Simulation summary

Task: estimate the DFT-r2SCAN result for a Ga atom (bonded to 4 O; 3.00 Å from the defect) at interstitial H (charge -1; as H on metal; nearest metals Zn at 1.6 Å, Zn at 1.8 Å, Ga at 3.0 Å, Zn at 3.4 Å and Zn at 3.4 Å) in amorphous InGaZnO4 (cooled at 3 K/ps) (remark: not checked against measurements; a learned potential made the glass; usually not the lowest form at this charge; includes a lasting rearrangement of the glass; without the cell's charged background, about 0.2 eV higher per unit of positive charge; with the core hole its sign may differ).
Answer: Ga 1s XPS binding energy shift (initial-state approximation) referenced to the mean of all Ga sites in the defect-free film 0.11 eV and initial-state Ga 1s core-level binding energy shift relative to the same atom in the defect-free structure 0.02 eV